DFT results

r2SCAN run on Hf2CSe MAX phase, (11-20) surface, 8.5 Å film finished: density of states within about 0.2 eV of the Fermi level = 0.520 states/eV per atom
PBEsol run on cesium hexachloroosmate (space group Fm-3m), (1 1 0) surface, 10.8 Å film finished: density of states within about 0.2 eV of the Fermi level = 0.764 states/eV per atom, spin polarisation near the Fermi level = -99.99 %, largest spin moment on one atom = 1.465 μB
r2SCAN run on Ru2Si, (010) slab, about 8 Å thick, with Pd for the outermost Ru finished: density of states within about 0.2 eV of the Fermi level = 0.529 states/eV per atom
optB88-vdW run on TaRuSi (space group Pnma), (0 1 0) surface, 7.7 Å film finished: density of states within about 0.2 eV of the Fermi level = 0.877 states/eV per atom
HISS run on CoCu2Al4 (space group Cm) finished: density of states within about 0.2 eV of the Fermi level = 0.228 states/eV per atom
BLYP run on BaAgSi (space group Immm), (1 0 0) surface, 8.9 Å film (remark: doubtful) finished: density of states within about 0.2 eV of the Fermi level = 0.678 states/eV per atom
rev-vdW-DF2 run on Sc4Zn (space group I4/mmm) finished: density of states within about 0.2 eV of the Fermi level = 1.498 states/eV per atom
HSE06 run on Ba2MgAu (space group R3m), (11-20) surface, 4.7 Å film (remark: doubtful) finished: density of states within about 0.2 eV of the Fermi level = 0.765 states/eV per atom
LDA run on 2H-NbTe2 (space group P63/mmc), sheet, 2 layers finished: density of states within about 0.2 eV of the Fermi level = 0.956 states/eV per atom
PBEsol run on Rb4Hg2O (space group C2/m), (0 1 0) surface, 10.6 Å film finished: density of states within about 0.2 eV of the Fermi level = 0.514 states/eV per atom
r2SCAN run on Au2Cu2SnBi (space group I4mm), (100) surface, 8.4 Å film (remark: doubtful) finished: density of states within about 0.2 eV of the Fermi level = 0.373 states/eV per atom
r2SCAN run on TiPt7 (space group I4/mmm) finished: density of states within about 0.2 eV of the Fermi level = 0.835 states/eV per atom
PBEsol run on La2PdGa (space group P4/mmm), (110) surface, 10.3 Å film (remark: doubtful) finished: density of states within about 0.2 eV of the Fermi level = 0.893 states/eV per atom
BEEF-vdW run on Ni4Zn, (110) slab, about 12 Å thick ({210} on the underlying cubic axes), with Pt for the outermost Ni finished: density of states within about 0.2 eV of the Fermi level = 1.222 states/eV per atom, spin polarisation near the Fermi level = -58.10 %, largest spin moment on one atom = 0.481 μB
r2SCAN run on Pd2InAl (space group P4/mmm), (1 1 0) surface, 13.0 Å film (remark: doubtful) finished: density of states within about 0.2 eV of the Fermi level = 0.338 states/eV per atom
PBEsol run on TaW6 (space group I4/mmm), (1 0 0) surface, 7.9 Å film finished: density of states within about 0.2 eV of the Fermi level = 1.041 states/eV per atom
HSE06 run on La5AuSn2 (space group Pbam), (0 1 0) surface, 12.8 Å film finished: density of states within about 0.2 eV of the Fermi level = 0.450 states/eV per atom
PBEsol run on Cr2MoVN4 (space group P-6m2) finished: density of states within about 0.2 eV of the Fermi level = 0.477 states/eV per atom, shear modulus (Hill average) = 259.4 GPa, Young's modulus (Hill average) = 631.0 GPa, elastic constant C11 = 657.5 GPa, elastic constant C12 = 178.9 GPa, elastic constant C13 = 210.6 GPa
PBEsol run on Zr2PtSi2Ge, (100) slab, about 8 Å thick (on the ordered crystal's own axes), with Sn for the outermost Ge finished: density of states within about 0.2 eV of the Fermi level = 0.547 states/eV per atom
r2SCAN run on CaMgZn2Al (space group I-4m2) finished: density of states within about 0.2 eV of the Fermi level = 0.478 states/eV per atom
HISS run on Ca2Pd3Sb2 (space group C2/m), (1 0 0) surface, 5.0 Å film (remark: doubtful) finished: density of states within about 0.2 eV of the Fermi level = 0.359 states/eV per atom
BEEF-vdW run on TaPt2, (001) slab, about 10 Å thick, with Pd for the outermost Pt finished: density of states within about 0.2 eV of the Fermi level = 0.813 states/eV per atom
LDA+SOC run on Co3Pd (space group I4/mmm) finished: density of states within about 0.2 eV of the Fermi level = 1.162 states/eV per atom, largest spin moment on one atom = 1.699 μB, largest orbital moment on one atom, in size = 0.086 μB
r2SCAN+SOC run on PdAuSnSb (space group P3m1), (11-20) surface, 4.2 Å film finished: density of states within about 0.2 eV of the Fermi level = 0.479 states/eV per atom